First-principles data

Crystal, Space group, System, Theory, Remark, Result
Ba4Sn3TeS12, Pm, -, HSEsol, doubtful: the result may have an error that comes from the set-up or the analysis, reflectance at 589 nm 28.85 %; refractive index at 589 nm 3.318; extinction coefficient at 589 nm 0.095
Hf₂In₄Ga, P4/mbm, "neutral Ga self-interstitial, 28-atom supercell", DFT (PBEsol), -, reflectance at 589 nm 58.31 %; extinction coefficient at 589 nm 3.663; refractive index at 193 nm 0.830; extinction coefficient at 193 nm 2.575
TiNH, P4/nmm, -, MS0, -, reflectance at 589 nm 35.68 %; refractive index at 589 nm 3.937; extinction coefficient at 589 nm 0.330; refractive index at 193 nm 2.111; extinction coefficient at 193 nm 1.691
LiRhSe₂, P3̄m1, "neutral Rh self-interstitial, 36-atom supercell", DFT (r2SCAN), -, reflectance at 589 nm 45.20 %; refractive index at 589 nm 3.532; extinction coefficient at 589 nm 2.289; refractive index at 193 nm 2.041